Simulation summary

Al₄CoIr₇Mn₄ in P-43m, no. 215; SevenNet-0 (machine-learned potential) (remark: without LO-TO splitting); maximum zone-center phonon frequency (no LO-TO splitting) 298 cm-1
CLaSi₂W₂ in P4/mmm, no. 123; MACE-MPA-0 (machine-learned potential) (remark: without LO-TO splitting); maximum zone-center phonon frequency (no LO-TO splitting) 519 cm-1
CdMgPt₃Si in R3m, no. 160; PET-OMAD-S (machine-learned potential) (remark: without LO-TO splitting); maximum zone-center phonon frequency (no LO-TO splitting) 358 cm-1
C₈H₆Se₂ in P2₁/c, no. 14, at 3 GPa; rVV10 (remark: without LO-TO splitting); maximum zone-center phonon frequency (no LO-TO splitting) 3181 cm-1
Fe₅Ga₄Mn in P4/mmm, no. 123; PET-OMat-S (machine-learned potential) (remark: without LO-TO splitting); maximum zone-center phonon frequency (no LO-TO splitting) 282 cm-1
RaPdCl6 in R-3m; PBEsol (remark: without LO-TO splitting); maximum zone-center phonon frequency (no LO-TO splitting) 319 cm-1
TiTa3Co7Cu in P3m1; EAM (force field) (remark: without LO-TO splitting); maximum zone-center phonon frequency (no LO-TO splitting) 403 cm-1
FeVO4 in C2/m; SevenNet-l3i5 (machine-learned potential) (remark: not the ground state; without LO-TO splitting); maximum zone-center phonon frequency (no LO-TO splitting) 876 cm-1
Cr₂CuIr₃ in P4/mmm, no. 123; SevenNet-0 (machine-learned potential) (remark: without LO-TO splitting); maximum zone-center phonon frequency (no LO-TO splitting) 245 cm-1
Zn2Hg2STe3 in P3m1; Stillinger-Weber (force field) (remark: without LO-TO splitting); maximum zone-center phonon frequency (no LO-TO splitting) 392 cm-1
BaPd₂Si in P6₃/mmc, no. 194; PET-OMAD-S (machine-learned potential) (remark: without LO-TO splitting); maximum zone-center phonon frequency (no LO-TO splitting) 293 cm-1
Al₂Co₃Pt₃ in Pmmm, no. 47; EAM (force field) (remark: doubtful: it relaxed to a cell whose proportions differ from the given one's by over 8%; without LO-TO splitting); maximum zone-center phonon frequency (no LO-TO splitting) 311 cm-1
copper(II) metavanadate (CuV₂O₆) in Amm2, no. 38; MACE-MPA-0+D3(BJ) (machine-learned potential) (remark: without LO-TO splitting); maximum zone-center phonon frequency (no LO-TO splitting) 1018 cm-1
Ga₂Ir₂La in I4/mmm, no. 139; PBEsol (remark: without LO-TO splitting); maximum zone-center phonon frequency (no LO-TO splitting) 250 cm-1
Cd₄OTe₃ in P3m1, no. 156; SevenNet-0 (machine-learned potential) (remark: without LO-TO splitting); maximum zone-center phonon frequency (no LO-TO splitting) 413 cm-1
Nb5Au3 in P4/mmm; PBEsol (remark: without LO-TO splitting); maximum zone-center phonon frequency (no LO-TO splitting) 238 cm-1